First-principles data

formula, symmetry, system, method, remark, result
PdK₂C₂, #164, -2.25% biaxial strain parallel to (101̄0), r2SCAN meta-GGA, doubtful, mean electron effective mass 0.36 m_e
W6GaAl, Pm-3, -, GGA-PBEsol, -, density of states within about 0.2 eV of the Fermi level 0.399 states/eV per atom
Zn₂Hg₂S₃Se, #156, -, PET-OMat-S (machine-learned potential), -, shear modulus (Hill average) 21.63 GPa; Young's modulus (Hill average) 57.25 GPa; elastic constant C11 78.86 GPa; elastic constant C12 39.89 GPa; elastic constant C13 36.58 GPa; elastic constant C33 105.8 GPa
H₄SnN₂F₂, #12, applied [001]–[010] shear of +1.5%, DFT-LDA, -, energy relative to the unstrained cell -0.018 meV/atom; shear stress -0.036 GPa